DFT results

At the r²SCAN level, an interstitial vanadium atom in IrO2 [P42/mnm] shows a Bader charge of V of 1.75 e, a magnetic moment of V of 1.05 μB, a relaxation volume of 12.3 Å³, a shortest V-O distance of 1.89 Å and a shortest V-Ir distance of 2.45 Å.
According to HISS, N on O's site next to Zn on Ga's site in InGaZnO4 [P2/m] (with its cations ordered, on the O site with 2 Ga + 2 Zn neighbours at a mean 1.99 Å, net spin 2 μB at charge +2 and 1 μB at charge +1, in a metastable form at charge +1) (remark: one charge is never the lowest (negative U); such values missed their lab check) has a relaxation energy (charge +2, from the geometry of charge +1) of 1.49 eV, a Huang Rhys factor (charge +2, from the geometry of charge +1) of 43, an effective phonon energy (charge +2, along the +2/+1 configuration coordinate) of 31 meV, a relaxation energy (charge +1, from the geometry of charge +2) of 1.61 eV, a Huang Rhys factor (charge +1, from the geometry of charge +2) of 46 and an effective phonon energy (charge +1, along the +2/+1 configuration coordinate) of 32 meV.
According to r2SCAN ΔSCF, the C_O–Hf_Ga center in monoclinic Ga2O3 (charge -1, on the Ga site with 6 O at 1.94 to 2.08 Å and the O site with 4 Ga at 1.87 to 2.08 Å, atom: Ga with 1 C at 1.92 Å and 5 O at 1.93 to 2.48 Å, 1.9 Å from the defect) (remark: such values missed their lab check, which had only other elements) has a core-level Ga 2p binding-energy shift (relative to the same site in the perfect crystal) of -1.08 eV, a core-level Ga 2p binding-energy shift (relative to the mean over Ga's sites in the perfect crystal) of -1.12 eV, an initial-state part of the Ga 2p shift (relative to the same site in the perfect crystal) of -0.73 eV and a final-state (screening) part of the Ga 2p shift (relative to the same site in the perfect crystal) of -0.35 eV.
At the LAK on r2SCAN geometries level, R3m InGaZnO4 with La substituted for 6.25% of the Ga atoms (7.7×10²⁰ cm⁻³) (periodically doped crystal, Ga and Zn segregated by layer, neutral dopants, cell held at the pristine r2SCAN size and shape, no spin-orbit interaction) (remark: the same calculation in HSE06 missed its lab check) shows a calculated change in the band gap on doping (between the host-like band edges) of 0.083 eV.
At the HSE06 level, F on O's site next to N on O's site in theta-Al2O3 [C2/m] (charge -1, spin 1/2, on the O site with 3 Al at a mean 1.83 Å and the O site with 4 Al at a mean 1.93 Å, about C1 symmetry, nucleus: Al with 4 O at 1.78 to 1.85 Å, 2.6 Å from the atom with the most spin) (remark: this charge is never the stable one; the isotropic part lacks core polarization) shows an isotropic ²⁷Al hyperfine coupling a of 244 MHz and an axial ²⁷Al hyperfine coupling b (A∥ = a + 2b) of 17.2 MHz.
According to DD-PBE0 on HSE06 geometries, the Sr_Al defect in AlN (charge +2, spin 3/2, about Cs symmetry, nucleus: Al with 4 N at 1.87 to 1.92 Å, 1.92 Å from the atom with the most spin) (remark: the ground state is unsure) has a quadrupole coupling eQVzz/h of ²⁷Al of 7.80 MHz and a net spin on the atom (in its Voronoi cell) of -0.005 electrons.
At the transition-state theory on RPBE with r2SCAN+rVV10's prefactor level, the Ir monomer at an A step (square microfacet) on Au(111) (remark: the same calculation in r2SCAN+rVV10 missed its lab check on barriers; the adatom is metastable, as it's lower once it enters or rearranges the surface; the prefactor is assumed, and may be tenfold off; only a scale, as the barrier is under 3 kT) shows a rate per path of descending the step by exchange (25 °C) of 2.4e+12 s⁻¹, a rate per path of descending the step by exchange (100 °C) of 2.5e+12 s⁻¹, a rate per path of descending the step by exchange (250 °C) of 2.6e+12 s⁻¹ and a rate per path of descending the step by exchange (400 °C) of 2.7e+12 s⁻¹.
According to rev-vdW-DF2, the band of the antisymmetric deformation of CH3 bonded to Mg and Si (mixed with the antisymmetric deformation of CH3 bonded to N; antisymmetric deformation of CH3 bonded to Si; 3 modes per cell) at the reacting site after the step SiMe3(NMe2) → SiMe3* + NMe2* on MgO(100) (bare) (1.4 nm² surface cell) (remark: not checked against measurements; the product may have lower forms) has an infrared intensity (per cell, field normal to the surface) of 2.6 km/mol.
According to PW6B95-D3(BJ)//ωB97X-D3(BJ) (ωB97X-V for some structures), the product complex for the gas-phase protonolysis reaction Mo(CH3O)2F4 + CH3OH → Mo(CH3O)3F3 + HF (spin multiplicity 1) (remark: not checked against measurements) has an enthalpy at 298 K relative to the separated reactants of -41.9 kJ/mol.
At the PBEsol on HSE06 geometries level, the Mn_Ga defect in GaAs (charge 0, spin 2, about C3v symmetry, nucleus: As with 4 Ga at 2.45 to 2.46 Å, 6.2 Å from the atom with the most spin, mean of 3 alike) shows a quadrupole coupling eQVzz/h of ⁷⁵As of 5.64 MHz and a net spin on the atom (in its Voronoi cell) of -0.014 electrons.
At the r2SCAN molecular dynamics level, the recoil ejection of HfCl2 from the surface of chlorine-modified reconstructed m-HfO2(001), with O replaced by 2 Cl (5.7 per 100 Å²) (outward normal recoil direction for the entire HfCl2 unit, held by 1 Hf-O and 2 Hf-Cl bonds to the surface, Hf 1.98 Å below the uppermost atom, 1.06 nm² slab at 0 K) (remark: not checked against measurements; may be off, as the trajectory didn't conserve energy well; the threshold for a recoil of one of its atoms alone could be quite different) shows a threshold recoil energy (at which the Hf leaves as HfCl4) of 3.91 eV.
According to LAK ΔSCF on r2SCAN geometries, a Zr atom (bonded to 7 O at 2.02 to 2.41 Å; 4.0 Å from the defect's centre; 2.7 Å into the orthorhombic Hf0.5Zr0.5O2 from the electrode's outer plane that the polarization points towards) at Cl on O's site (1.6 Å into the orthorhombic Hf0.5Zr0.5O2 from the electrode's outer plane that the polarization points towards) in a stack of orthorhombic Hf0.5Zr0.5O2 between TiN(111) electrodes (remark: atoms' shifts narrowly missed their lab check; one small model of the interface; includes a wider rearrangement of the stack; atoms move off their sites; the stack's own moments are left out; a final state screened by an electron from the metal, up to 1 eV under the poorly screened one; the oxide's binding energies are probably too high) has a difference of the Zr 3d binding energy from that of gaseous ZrF4 (the solid's counted from the Fermi level, and the gas's from the vacuum level) of -9.15 eV.